Relaxed structures from a DFT study of CH3OH adsorbed on Mo(110) precovered with 8.0 O per nm²

They can include metastable forms and reference structures, such as a clean host or a free molecule. Learned potentials proposed many of the starting structures, and made any amorphous part.

A slab (CH4Mo64O10), relaxed in rev-vdW-DF2 with the first 32 atoms held:
79
Lattice="10.9074 0 0 -3.6358 10.2836 0 0 0 25" pbc="T T F"
Mo 0 0 6
Mo 2.727 0 6
Mo 5.454 0 6
Mo 8.181 0 6
Mo -0.909 2.571 6
Mo 1.818 2.571 6
Mo 4.545 2.571 6
Mo 7.272 2.571 6
Mo -1.818 5.142 6
Mo 0.909 5.142 6
Mo 3.636 5.142 6
Mo 6.363 5.142 6
Mo -2.727 7.713 6
Mo 0 7.713 6
Mo 2.727 7.713 6
Mo 5.454 7.713 6
Mo 0.909 1.285 8.226
Mo 3.636 1.285 8.226
Mo 6.363 1.285 8.226
Mo 9.089 1.285 8.226
Mo 0 3.856 8.226
Mo 2.727 3.856 8.226
Mo 5.454 3.856 8.226
Mo 8.181 3.856 8.226
Mo -0.909 6.427 8.226
Mo 1.818 6.427 8.226
Mo 4.545 6.427 8.226
Mo 7.272 6.427 8.226
Mo -1.818 8.998 8.226
Mo 0.909 8.998 8.226
Mo 3.636 8.998 8.226
Mo 6.363 8.998 8.226
Mo 2.716 0.016 10.407
Mo 1.824 2.56 10.428
Mo 0.92 5.138 10.437
Mo 6.348 5.164 10.422
Mo 0.004 7.717 10.435
Mo 0.012 0 10.473
Mo 5.424 0.001 10.454
Mo -0.913 2.583 10.512
Mo 4.53 2.57 10.473
Mo 7.254 2.577 10.491
Mo 3.632 5.136 10.493
Mo -1.819 5.15 10.488
Mo -2.726 7.726 10.481
Mo 2.718 7.722 10.53
Mo 5.45 7.738 10.5
Mo 4.546 10.279 10.459
Mo -1.831 8.891 12.609
Mo 0.824 9.072 12.631
Mo 0.973 1.216 12.668
Mo 3.602 1.304 12.672
Mo 6.403 1.316 12.667
Mo 9.068 1.26 12.675
Mo 0.073 3.749 12.702
Mo 2.629 3.933 12.682
Mo 5.478 3.942 12.665
Mo 8.048 3.969 12.704
Mo -0.855 6.318 12.678
Mo 4.634 6.404 12.699
Mo 7.234 6.412 12.657
Mo 1.734 6.487 12.71
Mo 3.525 9.074 12.716
Mo 6.253 9.129 12.84
O -0.392 2.13 13.846
O 4.933 2.412 13.806
O -2.281 7.264 13.82
O 7.766 2.253 13.859
O -1.311 4.705 13.852
O 3.12 5.474 13.852
O 2.116 8.126 13.86
O 4.911 8.086 13.888
O -3.096 9.868 13.885
O 0.159 10.178 14.697
H -0.737 9.933 15.01
H 5.612 0.494 15.47
C 4.698 0.023 15.846
H 1.284 9.307 16.238
H 4.227 0.668 16.596

A slab (CH4Mo64O10), relaxed in rev-vdW-DF2 with the first 32 atoms held:
79
Lattice="10.9074 0 0 -3.6358 10.2836 0 0 0 25" pbc="T T F"
Mo 0 0 6
Mo 2.727 0 6
Mo 5.454 0 6
Mo 8.181 0 6
Mo -0.909 2.571 6
Mo 1.818 2.571 6
Mo 4.545 2.571 6
Mo 7.272 2.571 6
Mo -1.818 5.142 6
Mo 0.909 5.142 6
Mo 3.636 5.142 6
Mo 6.363 5.142 6
Mo -2.727 7.713 6
Mo 0 7.713 6
Mo 2.727 7.713 6
Mo 5.454 7.713 6
Mo 0.909 1.285 8.226
Mo 3.636 1.285 8.226
Mo 6.363 1.285 8.226
Mo 9.089 1.285 8.226
Mo 0 3.856 8.226
Mo 2.727 3.856 8.226
Mo 5.454 3.856 8.226
Mo 8.181 3.856 8.226
Mo -0.909 6.427 8.226
Mo 1.818 6.427 8.226
Mo 4.545 6.427 8.226
Mo 7.272 6.427 8.226
Mo -1.818 8.998 8.226
Mo 0.909 8.998 8.226
Mo 3.636 8.998 8.226
Mo 6.363 8.998 8.226
Mo 2.72 0.008 10.444
Mo 5.425 0.014 10.44
Mo 8.149 0.015 10.437
Mo 10.879 0.014 10.425
Mo 3.609 5.148 10.45
Mo 0.884 5.162 10.447
Mo 6.34 5.159 10.441
Mo 1.817 2.565 10.491
Mo 4.539 2.579 10.495
Mo 7.25 2.58 10.484
Mo 9.98 2.58 10.511
Mo 9.068 5.144 10.471
Mo -0.013 7.724 10.48
Mo 2.695 7.726 10.504
Mo 5.434 7.721 10.494
Mo 8.173 7.716 10.477
Mo -1.988 9.027 12.588
Mo 0.948 1.27 12.694
Mo 3.677 1.269 12.737
Mo 6.418 1.324 12.68
Mo 9.133 1.303 12.704
Mo -0.038 3.897 12.681
Mo 2.564 3.916 12.652
Mo 5.38 3.957 12.658
Mo 8.03 4.013 12.718
Mo -0.906 6.427 12.749
Mo 1.827 6.425 12.715
Mo 4.546 6.441 12.713
Mo 7.226 6.492 12.681
Mo 0.809 9.072 12.695
Mo 3.491 9.087 12.651
Mo 6.22 9.103 12.653
O 5.049 2.368 13.83
O 3.189 7.471 13.849
O 5.883 7.497 13.848
O -0.388 2.241 13.856
O 2.32 2.289 13.852
O 7.765 2.275 13.856
O -1.371 4.779 13.894
O 0.483 7.409 13.881
O -2.292 7.46 13.851
O 0.345 10.104 14.761
H -0.496 9.723 15.09
H 5.771 0.515 15.515
C 1.31 10.168 15.863
H 1.663 9.154 16.089
H 4.46 0.351 16.729

A slab (CH4Mo64O10), relaxed in rev-vdW-DF2 with the first 32 atoms held:
79
Lattice="10.9074 0 0 -3.6358 10.2836 0 0 0 25" pbc="T T F"
Mo 0 0 6
Mo 2.727 0 6
Mo 5.454 0 6
Mo 8.181 0 6
Mo -0.909 2.571 6
Mo 1.818 2.571 6
Mo 4.545 2.571 6
Mo 7.272 2.571 6
Mo -1.818 5.142 6
Mo 0.909 5.142 6
Mo 3.636 5.142 6
Mo 6.363 5.142 6
Mo -2.727 7.713 6
Mo 0 7.713 6
Mo 2.727 7.713 6
Mo 5.454 7.713 6
Mo 0.909 1.285 8.226
Mo 3.636 1.285 8.226
Mo 6.363 1.285 8.226
Mo 9.089 1.285 8.226
Mo 0 3.856 8.226
Mo 2.727 3.856 8.226
Mo 5.454 3.856 8.226
Mo 8.181 3.856 8.226
Mo -0.909 6.427 8.226
Mo 1.818 6.427 8.226
Mo 4.545 6.427 8.226
Mo 7.272 6.427 8.226
Mo -1.818 8.998 8.226
Mo 0.909 8.998 8.226
Mo 3.636 8.998 8.226
Mo 6.363 8.998 8.226
Mo 0.009 0.003 10.428
Mo 2.699 0.008 10.395
Mo 6.331 5.14 10.449
Mo -0.009 7.735 10.44
Mo 1.807 10.275 10.428
Mo 4.554 10.277 10.434
Mo 1.817 2.55 10.473
Mo 4.526 2.566 10.515
Mo 7.242 2.569 10.494
Mo 9.992 2.576 10.512
Mo 0.918 5.144 10.461
Mo 3.63 5.12 10.499
Mo -1.822 5.165 10.494
Mo 2.74 7.703 10.508
Mo 5.463 7.723 10.484
Mo 8.174 7.726 10.477
Mo -1.838 9.008 12.65
Mo 0.799 9.061 12.56
Mo 1.001 1.248 12.678
Mo 3.72 1.282 12.659
Mo 6.477 1.275 12.661
Mo 9.205 1.269 12.706
Mo 0.007 3.891 12.678
Mo 8.018 3.958 12.679
Mo -0.898 6.393 12.693
Mo 4.608 6.381 12.675
Mo 7.23 6.419 12.664
Mo 1.709 6.509 12.704
Mo 3.546 9.066 12.694
Mo 6.247 9.078 12.677
Mo 2.607 3.933 12.789
Mo 5.515 3.953 12.861
O -0.327 2.246 13.844
O -2.423 7.445 13.823
O 2.099 8.184 13.828
O 2.377 2.248 13.854
O 5.093 2.164 13.868
O 7.845 2.241 13.863
O -1.367 4.782 13.858
O 3.111 5.548 13.859
O 4.948 8.091 13.85
O 5.534 4.273 15.074
H 5.521 3.341 15.387
H 6.115 6.165 15.618
H 7.396 4.911 15.819
C 6.323 5.133 15.928
H 6.001 4.996 16.968

A slab (CH4Mo64O10), relaxed in rev-vdW-DF2 with the first 32 atoms held:
79
Lattice="10.9074 0 0 -3.6358 10.2836 0 0 0 25" pbc="T T F"
Mo 0 0 6
Mo 2.727 0 6
Mo 5.454 0 6
Mo 8.181 0 6
Mo -0.909 2.571 6
Mo 1.818 2.571 6
Mo 4.545 2.571 6
Mo 7.272 2.571 6
Mo -1.818 5.142 6
Mo 0.909 5.142 6
Mo 3.636 5.142 6
Mo 6.363 5.142 6
Mo -2.727 7.713 6
Mo 0 7.713 6
Mo 2.727 7.713 6
Mo 5.454 7.713 6
Mo 0.909 1.285 8.226
Mo 3.636 1.285 8.226
Mo 6.363 1.285 8.226
Mo 9.089 1.285 8.226
Mo 0 3.856 8.226
Mo 2.727 3.856 8.226
Mo 5.454 3.856 8.226
Mo 8.181 3.856 8.226
Mo -0.909 6.427 8.226
Mo 1.818 6.427 8.226
Mo 4.545 6.427 8.226
Mo 7.272 6.427 8.226
Mo -1.818 8.998 8.226
Mo 0.909 8.998 8.226
Mo 3.636 8.998 8.226
Mo 6.363 8.998 8.226
Mo 2.707 0.014 10.397
Mo 6.338 5.152 10.426
Mo -0.011 7.735 10.439
Mo -3.634 10.276 10.443
Mo 1.809 10.278 10.43
Mo 4.554 10.269 10.441
Mo 1.823 2.547 10.479
Mo 4.531 2.565 10.493
Mo 7.26 2.572 10.488
Mo 9.992 2.577 10.503
Mo 0.917 5.143 10.46
Mo 3.618 5.127 10.493
Mo -1.826 5.161 10.497
Mo -2.736 7.736 10.481
Mo 2.734 7.701 10.51
Mo 5.456 7.722 10.497
Mo 7.21 6.403 12.649
Mo -1.819 8.991 12.639
Mo 0.804 9.07 12.565
Mo 1.009 1.256 12.662
Mo 3.728 1.289 12.67
Mo 6.476 1.284 12.669
Mo 9.212 1.26 12.694
Mo 0.015 3.879 12.67
Mo 5.465 3.901 12.667
Mo 8.03 3.947 12.702
Mo -0.902 6.382 12.69
Mo 4.604 6.371 12.702
Mo 1.707 6.507 12.7
Mo 3.555 9.055 12.689
Mo 2.59 3.931 12.833
Mo 6.243 9.134 12.801
O -0.316 2.223 13.844
O 5.105 2.311 13.825
O -2.383 7.388 13.831
O 2.094 8.181 13.824
O 2.377 2.236 13.868
O 7.852 2.23 13.855
O -1.353 4.773 13.856
O 3.101 5.541 13.879
O 4.872 8.046 13.873
O 7.085 9.272 14.941
H 7.538 8.416 15.118
H 9.614 0.449 15.863
H 5.361 9.059 16.124
C 6.257 9.691 16.058
H 6.849 9.632 16.981

A slab (CH4Mo64O10), relaxed in rev-vdW-DF2 with the first 32 atoms held:
79
Lattice="10.9074 0 0 -3.6358 10.2836 0 0 0 25" pbc="T T F"
Mo 0 0 6
Mo 2.727 0 6
Mo 5.454 0 6
Mo 8.181 0 6
Mo -0.909 2.571 6
Mo 1.818 2.571 6
Mo 4.545 2.571 6
Mo 7.272 2.571 6
Mo -1.818 5.142 6
Mo 0.909 5.142 6
Mo 3.636 5.142 6
Mo 6.363 5.142 6
Mo -2.727 7.713 6
Mo 0 7.713 6
Mo 2.727 7.713 6
Mo 5.454 7.713 6
Mo 0.909 1.285 8.226
Mo 3.636 1.285 8.226
Mo 6.363 1.285 8.226
Mo 9.089 1.285 8.226
Mo 0 3.856 8.226
Mo 2.727 3.856 8.226
Mo 5.454 3.856 8.226
Mo 8.181 3.856 8.226
Mo -0.909 6.427 8.226
Mo 1.818 6.427 8.226
Mo 4.545 6.427 8.226
Mo 7.272 6.427 8.226
Mo -1.818 8.998 8.226
Mo 0.909 8.998 8.226
Mo 3.636 8.998 8.226
Mo 6.363 8.998 8.226
Mo 0.007 0.002 10.418
Mo 2.718 0.015 10.412
Mo 6.344 5.157 10.424
Mo -0.011 7.729 10.447
Mo 1.803 10.274 10.448
Mo 4.551 10.276 10.433
Mo 1.827 2.551 10.482
Mo 4.535 2.568 10.489
Mo 7.26 2.57 10.481
Mo 9.985 2.574 10.509
Mo 0.913 5.141 10.461
Mo 3.616 5.131 10.496
Mo 9.079 5.158 10.499
Mo -2.726 7.731 10.469
Mo 2.717 7.716 10.527
Mo 5.456 7.72 10.494
Mo -1.88 8.968 12.6
Mo 0.829 9.052 12.627
Mo 0.987 1.231 12.679
Mo 3.7 1.276 12.697
Mo 6.479 1.285 12.657
Mo 9.206 1.251 12.694
Mo 0.009 3.873 12.673
Mo 5.458 3.895 12.655
Mo 8.027 3.943 12.703
Mo 4.602 6.346 12.696
Mo -0.906 6.385 12.693
Mo 7.205 6.381 12.67
Mo 1.712 6.493 12.714
Mo 3.56 9.05 12.705
Mo 6.244 9.065 12.685
Mo 2.574 3.909 12.82
O -0.333 2.223 13.845
O 5.117 2.324 13.821
O -2.423 7.415 13.817
O 2.352 2.233 13.892
O 7.848 2.222 13.854
O -1.363 4.771 13.856
O 3.103 5.516 13.881
O 2.15 8.137 13.85
O 4.968 8.072 13.855
O 0.272 10.148 14.684
H -0.659 10.09 14.988
H 5.804 0.201 15.423
C 4.798 0.063 15.83
H 4.484 0.964 16.369
H 1.131 9.45 16.461

A slab (Mo64O9), relaxed in rev-vdW-DF2 with the first 32 atoms held:
73
Lattice="10.9074 0 0 -3.6358 10.2836 0 0 0 25" pbc="T T F"
Mo 0 0 6
Mo 2.727 0 6
Mo 5.454 0 6
Mo 8.181 0 6
Mo -0.909 2.571 6
Mo 1.818 2.571 6
Mo 4.545 2.571 6
Mo 7.272 2.571 6
Mo -1.818 5.142 6
Mo 0.909 5.142 6
Mo 3.636 5.142 6
Mo 6.363 5.142 6
Mo -2.727 7.713 6
Mo 0 7.713 6
Mo 2.727 7.713 6
Mo 5.454 7.713 6
Mo 0.909 1.285 8.226
Mo 3.636 1.285 8.226
Mo 6.363 1.285 8.226
Mo 9.089 1.285 8.226
Mo 0 3.856 8.226
Mo 2.727 3.856 8.226
Mo 5.454 3.856 8.226
Mo 8.181 3.856 8.226
Mo -0.909 6.427 8.226
Mo 1.818 6.427 8.226
Mo 4.545 6.427 8.226
Mo 7.272 6.427 8.226
Mo -1.818 8.998 8.226
Mo 0.909 8.998 8.226
Mo 3.636 8.998 8.226
Mo 6.363 8.998 8.226
Mo 0.01 0.001 10.429
Mo 2.708 0.015 10.399
Mo 6.34 5.154 10.428
Mo -0.01 7.733 10.441
Mo 1.81 10.276 10.434
Mo 4.552 10.275 10.439
Mo 1.821 2.554 10.48
Mo 4.529 2.566 10.495
Mo 7.256 2.568 10.488
Mo 9.988 2.571 10.513
Mo 0.915 5.142 10.465
Mo 3.617 5.132 10.495
Mo 9.079 5.162 10.5
Mo -2.729 7.733 10.477
Mo 2.736 7.704 10.516
Mo 5.461 7.719 10.492
Mo -1.841 8.997 12.647
Mo 0.8 9.067 12.569
Mo 0.993 1.239 12.674
Mo 3.717 1.285 12.672
Mo 6.476 1.272 12.677
Mo 9.205 1.253 12.702
Mo 0.009 3.884 12.676
Mo 5.458 3.892 12.671
Mo 8.021 3.949 12.701
Mo -0.909 6.393 12.693
Mo 4.595 6.355 12.7
Mo 7.205 6.382 12.678
Mo 1.7 6.512 12.709
Mo 3.546 9.059 12.702
Mo 6.248 9.062 12.682
Mo 2.581 3.924 12.836
O -0.333 2.235 13.837
O 7.844 2.235 13.847
O 5.098 2.304 13.822
O -2.447 7.439 13.81
O 4.954 8.078 13.844
O 2.098 8.179 13.832
O 2.362 2.23 13.866
O -1.365 4.784 13.851
O 3.096 5.542 13.876
